With RPBE on rescaled r²SCAN geometries, we obtain for a freestanding (100) thin film (t = 1.14 nm) of Rh (Fm-3m, No. 225) (thickness: 6 atomic layers, adsorbate: H (ordered, top side only), coverage: 6.9 atoms/nm²) (remark: not checked against measurements) an E_ads per H atom (vs. ½ H2, negative = exothermic, ZPE excluded) of -0.37 eV.